## Rb2NiBr4Cl2 (space group No. 139), (101)-oriented surface, 5.8 Å film
SG4 results
VBM depth below vacuum: 5.8 eV

## LiMnF4 (space group No. 14), (001)-oriented surface, 13.1 Å film
HSE06 results
VBM depth below vacuum: 8.8 eV

## Al2PAs (space group No. 122), (110)-oriented surface, 9.8 Å film
HLE16 results
VBM depth below vacuum: 6.9 eV

## baria (BaO), film with its surfaces parallel to the (10-10) planes, about 8 Å thick, with Sr for the outermost Ba
HISS+SOC results
VBM depth below vacuum: 4.4 eV

## Cs2SnHg2Te4 (space group No. 12), (010)-oriented surface, 7.0 Å film
WC results
VBM depth below vacuum: 3.7 eV

## lithium superoxide (LiO2) (space group No. 205), (001)-oriented surface, 9.6 Å film
HSE06 results
VBM depth below vacuum: 6.1 eV

## double perovskite Sc2MnNiO6, (010)-oriented surface, 5.3 Å film
HSE06 results
remark: not the ground state
VBM depth below vacuum: 6.9 eV

## Ag3AuSe2 (space group No. 155), (10-10)-oriented surface, 8.4 Å film
HSE06 results
VBM depth below vacuum: 5.8 eV